Computed values

Si-I, Mg_Si, charge -2, Td symmetry, atom: the defect's Mg, with 4 Si as neighbours; DFT-r2SCAN; largest eigenvalue of the on-site force-constant matrix (all other atoms held fixed) 8.65 eV/Å²; intermediate principal value of the onsite force-constant tensor Φ_ii (all other atoms clamped) 8.63 eV/Å²; self-force constant along the softest principal axis with the rest of the lattice frozen 8.30 eV/Å²
4H-SiC (P63mc), Be on Si's site next to interstitial O, 4H polytype, charge -2, Cs symmetry, atom: the defect's Be, with 1 O and 3 C as neighbours; DFT-r2SCAN; largest eigenvalue of the on-site force-constant matrix (all other atoms held fixed) 22.2 eV/Å²; intermediate principal value of the onsite force-constant tensor Φ_ii (all other atoms clamped) 10.7 eV/Å²; self-force constant along the softest principal axis with the rest of the lattice frozen 10.2 eV/Å²
monoclinic HfO₂, C_O-Sc_Hf pair, charge +2, at a 3-fold site of O, C1 symmetry, atom: the defect's C, with 2 O, 2 Hf and 1 Sc as neighbours; DFT-r2SCAN; largest eigenvalue of the on-site force-constant matrix (all other atoms held fixed) 34.5 eV/Å²; intermediate principal value of the onsite force-constant tensor Φ_ii (all other atoms clamped) 22.5 eV/Å²; self-force constant along the softest principal axis with the rest of the lattice frozen 10.5 eV/Å²
alpha-quartz O₂Si (#154), C_Si-P_Si pair, charge +1, C1 symmetry, atom: the defect's C, with 3 O as neighbours; DFT-r2SCAN; largest eigenvalue of the on-site force-constant matrix (all other atoms held fixed) 76.6 eV/Å²; intermediate principal value of the onsite force-constant tensor Φ_ii (all other atoms clamped) 72.5 eV/Å²; self-force constant along the softest principal axis with the rest of the lattice frozen 17.4 eV/Å²
beta-N₄Si₃ (#176), Cᵢ, charge +3, Cs symmetry, atom: the defect's C, with 3 N and 2 Si as neighbours; DFT-r2SCAN; largest eigenvalue of the on-site force-constant matrix (all other atoms held fixed) 49.3 eV/Å²; intermediate principal value of the onsite force-constant tensor Φ_ii (all other atoms clamped) 46.2 eV/Å²; self-force constant along the softest principal axis with the rest of the lattice frozen 17.0 eV/Å²